α-AlF3 (space group #167), point defect Ga_Al | r2SCAN meta-GGA (remark: this charge state isn't settled) | nearest-neighbor Ga-F distance (charge state +1) 1.80 Å | off-center distance of the Ga dopant, charge state +1 0.28 Å